HSE06 hybrid DFT gives the (1 1 0) face of ordered MgSe$_{0.5}$Te$_{0.5}$ [I$\bar{4}$2d] (4.4 Å film) an E$_{vac}$ − E$_{VBM}$ of 6.70 eV.
DFT (PBEsol) gives the (11$\bar{2}$0) face of Ga$_2$Al$_2$P$_3$As [P3m1] (3.9 Å film) an E$_{vac}$ − E$_{VBM}$ of 5.83 eV.
WC gives a two-dimensional structure of In$_2$Ga$_2$S$_3$Se (remark: doubtful) an E$_{vac}$ − E$_{VBM}$ of 6.17 eV.
r2SCAN meta-GGA gives the (100) surface of RbLiCl2 [Cmcm] (8.2 Å film) an E$_{vac}$ − E$_{VBM}$ of 6.67 eV.
r2SCAN meta-GGA gives the (1 0 0) face of ordered Mg$_{0.25}$Zn$_{0.75}$O [I4/mmm] (6.4 Å film) an E$_{vac}$ − E$_{VBM}$ of 4.91 eV.
DFT-LDA predicts that a (010)-oriented surface of Cd₃SSeTe [Cc, monoclinic] (7.5-Å-thick slab) has an E$_{vac}$ − E$_{VBM}$ of 5.75 eV.
r2SCAN meta-GGA gives a (11$\bar{2}$0) thin film of KIrS$_2$ (about 11 Å thick (on the ordered crystal's own axes), with Cs for the outermost K) an E$_{vac}$ − E$_{VBM}$ of 2.61 eV.
HSE12s predicts that the (1 1 0) face of BaYAgSe$_3$ [Cmcm] (8.1 Å film) has an E$_{vac}$ − E$_{VBM}$ of 5.30 eV.